Computed values

Within r²SCAN ΔSCF on r²SCAN+rVV10 geometries, a B atom (in B2H6; bonded to 3 H, and to O of the surface) of reacted B2H6 (rearranged) on hydroxylated wurtzite ZnO(0001) (5.6 bridging OH/nm²) (coverage = 0.92/nm2) (remark: not checked against measurements; the slab has an unscreened polarization field; other products may be lower) is found to have a core-level B 1s binding-energy shift (relative to B bonded to 4 H and B in gaseous B2H6) of -3.21 eV, an initial-state part of the B 1s shift (relative to B bonded to 4 H and B in gaseous B2H6) of -1.17 eV and a final-state (screening) part of the B 1s shift (relative to B bonded to 4 H and B in gaseous B2H6) of -2.04 eV.
Si on As's site next to a vacancy of B in cubic BAs (F-43m) (charge -2, atom: B with 1 Si at 2.02 Å and 3 As at 2.07 to 2.10 Å, 2.0 Å from the defect) was studied in PBEsol ΔSCF on r²SCAN geometries (remark: such values missed their lab check, which had only other elements; one k-point can split like atoms by about 0.3 eV), where its core-level B 1s binding-energy shift (relative to the perfect crystal) equals -1.16 eV.
Within RPBE ΔSCF on r²SCAN+rVV10 geometries, a B atom (bonded to 3 C, and to 3 Ru of the surface) of intact adsorbed BMe3 on bare Ru(0001) (coverage 0.99 per nm²) (remark: not checked against measurements) is found to have a core-level B 1s binding-energy shift (relative to B bonded to 3 C in gaseous BMe3, after adding the adsorbate-free surface's work function) of -2.29 eV.
As on Ga's site next to B on Ga's site in zinc-blende GaAs (F-43m) (charge +2, atom: B with 4 As at 2.15 to 2.20 Å, part of the defect) was studied in HSE06 ΔSCF on r²SCAN geometries (remark: such values missed their lab check, which had only other elements; one k-point can split like atoms by about 0.3 eV), where its core-level B 1s binding-energy shift (relative to B on Ga's site at charge 0) equals 0.53 eV.